First-principles data

When a thin (110)-oriented layer of RhNb$_{4}$Ta$_{3}$ (thickness t ≈ 9 Å) is calculated with HISS, the work function Φ is 4.70 eV.

When an AuV$_{6}$(10$\bar{1}$0) slab (R$\bar{3}$, No. 148) (thickness t = 12.9 Å) is calculated with GGA-PBEsol, the work function Φ is 4.35 eV.

When a MnCr$_{2}$V(110) slab (F$\bar{4}$3m, No. 216) (thickness t = 6.0 Å) is calculated with r²SCAN (remark: doubtful: the run may have ended in a false, metastable or unconverged electronic or spin state), the work function Φ is 4.65 eV.

When a HfSc$_{2}$Mg(110) slab (P4/mmm, No. 123) (thickness t = 11.3 Å) is calculated with WC, the work function Φ is 2.74 eV.

When a SnV$_{8}$(101) slab (I4/mmm, No. 139) (thickness t = 5.8 Å) is calculated with GGA-PBEsol, the work function Φ is 3.89 eV.

We ran optPBE-vdW on the (10-10) surface of La6IrCo (R-3) (7.8 Å film) and found that its work function Φ is 2.90 eV.

When a thin (11$\bar{2}$0)-oriented layer of SnAuPdSb (thickness ~8 Å, In replacing the outermost Sn atoms) is calculated with GGA-PBEsol, the work function Φ is 4.51 eV.

We ran rev-vdW-DF2 on a (110) film of HfAl (about 12 Å thick, with Ta for the outermost Hf) and found that its work function Φ is 4.15 eV.

We ran r²SCAN on the (111) surface of Ni6Zn2C (Fm-3m) (8.3 Å film) and found that its work function Φ is 5.20 eV.

We ran r2SCAN+D3(BJ) on a BiSn$_{2}$Au$_{6}$(001) slab (C2/c, No. 15) (thickness t = 7.0 Å) and found that its work function Φ is 4.34 eV.

When the (0 1 0) surface of Hf₂NbWC₄ (C2/m) (7.9 Å film) is calculated with r²SCAN, the work function Φ is 3.53 eV.

When the (100) surface of Ta3Al2 (P4/mbm) (6.9 Å film) is calculated with HSE, the work function Φ is 4.32 eV.

When a CuNiRhTa(100) slab (I$\bar{4}$m2, No. 119) (thickness t = 5.7 Å) is calculated with HSE, the work function Φ is 4.55 eV.

We ran r²SCAN on a zeta-Ti$_{4}$N$_{3}$(11$\bar{2}$0) slab (thickness t = 5.9 Å) and found that its work function Φ is 3.08 eV.

When sulfur incorporated on the iodine sublattice (S$_{I}$) (2-fold site) in a sheet of PdTeI$_{2}$ (12.5% S doping) is calculated with rSCAN (remark: doubtful), the work function Φ is 6.00 eV.

When the (10-10) surface of LaCuIn (P-62m) (6.4 Å film) is calculated with r²SCAN, the work function Φ is 2.65 eV.

When a Cr$_{8}$V(100) slab (I4/mmm, No. 139) (thickness t = 17.0 Å) is calculated with GGA-PBEsol (remark: doubtful: a missing or small moment may come from starting with too little spin, or none), the work function Φ is 4.35 eV.

When the (100) surface of SrRhGe3 (I4mm) (4.4 Å film) is calculated with HISS, the work function Φ is 3.95 eV.

When a (110) film of Sr3MgIn2 (about 9 Å thick, with Al for the outermost In) is calculated with r²SCAN, the work function Φ is 3.08 eV.

When an InTi$_{6}$Sb$_{2}$(10$\bar{1}$0) slab (P$\bar{6}$2m, No. 189) (thickness t = 6.3 Å) is calculated with r²SCAN, the work function Φ is 4.08 eV.

When the (010) surface of Sc2NiAs (Amm2) (7.3 Å film) is calculated with r2SCAN+rVV10, the work function Φ is 3.70 eV.

We ran HSEsol on a Co$_{8}$Ta(101) slab (I4/mmm, No. 139) (thickness t = 9.6 Å) and found that its work function Φ is 4.29 eV.

When a (110) film of MnPt2Al (about 12 Å thick, with In for the outermost Al) is calculated with HSE, the work function Φ is 4.39 eV.

When a La$_{2}$O(110) slab (P4/mmm, No. 123) (thickness t = 7.7 Å) is calculated with r²SCAN, the work function Φ is 2.44 eV.